First-principles data

According to r2SCAN, averaged at 300 K, over all directions, BaI₂ (barium iodide) (Fm-3m) has an average hole effective mass of 0.77 m0.